DFT results

DFT (PBE) gives the (001) face of periclase (MgO) (17.0 Å slab) a ⟨dNN⟩ of 2.122 Å, a film thickness t from the outermost nuclear positions of 14.95 Å and a minimum distance between any two atoms of 2.108 Å.
DFT (PBE) predicts that the (001) surface of MgZn (C2/m) (9.2 Å film) has a ⟨dNN⟩ of 2.758 Å, a film thickness t from the outermost nuclear positions of 7.529 Å and a minimum distance between any two atoms of 2.655 Å.
DFT (PBEsol) gives monoclinic calcium cadmium fluoride CaCdF4 (100) (C2/m) (12.5 Å slab) a ⟨dNN⟩ of 2.321 Å, a film thickness t from the outermost nuclear positions of 10.92 Å and a minimum distance between any two atoms of 2.303 Å.
DFT (PBE) gives the (11-20) surface of PbAs2O6 (P-31m) (7.5 Å film) a ⟨dNN⟩ of 1.870 Å, a film thickness t from the outermost nuclear positions of 7.359 Å and a minimum distance between any two atoms of 1.716 Å.
DFT (PBE) gives the (010) surface of FeCoB (Pbcm) (5.0 Å film) a ⟨dNN⟩ of 1.973 Å, a film thickness t from the outermost nuclear positions of 4.052 Å and a minimum distance between any two atoms of 1.809 Å.
r2SCAN meta-GGA gives the (110) surface of Mg2Si (Fm-3m) (6.7 Å film) a ⟨dNN⟩ of 2.695 Å, a film thickness t from the outermost nuclear positions of 4.629 Å and a minimum distance between any two atoms of 2.662 Å.
DFT (PBE) gives trigonal titanium tungsten carbide TiWC (11-20) (P3m1) (6.0 Å slab) a ⟨dNN⟩ of 2.061 Å, a film thickness t from the outermost nuclear positions of 4.596 Å and a minimum distance between any two atoms of 2.000 Å.
r2SCAN meta-GGA gives trigonal CNNbTa (11-20) (P3m1) (9.0 Å slab) a ⟨dNN⟩ of 2.122 Å, a film thickness t from the outermost nuclear positions of 7.544 Å and a minimum distance between any two atoms of 2.001 Å.
r2SCAN meta-GGA predicts that trigonal titanium oxide TiO2 (10-11) (P3_121) (3.9 Å slab) (remark: doubtful) has a ⟨dNN⟩ of 1.866 Å and a minimum distance between any two atoms of 1.862 Å.
DFT (PBE) gives trigonal copper gallium aluminum oxide Cu2GaAlO4 (11-20) (P-3m1) (4.4 Å slab) a ⟨dNN⟩ of 1.832 Å, a film thickness t from the outermost nuclear positions of 3.121 Å and a minimum distance between any two atoms of 1.768 Å.
DFT (PBEsol) predicts that the (11-20) surface of Ga2Al2As3Sb (R3m) (6.1 Å film) has a ⟨dNN⟩ of 2.472 Å, a film thickness t from the outermost nuclear positions of 4.942 Å and a minimum distance between any two atoms of 2.430 Å.
PBE+D3(BJ) predicts that a sheet of ScSbSe2Te (R3m) (1 layer) has a ⟨dNN⟩ of 2.805 Å, a geometric thickness (center to center of the outermost atoms) of 6.775 Å and an a-axis length of 3.989 Å.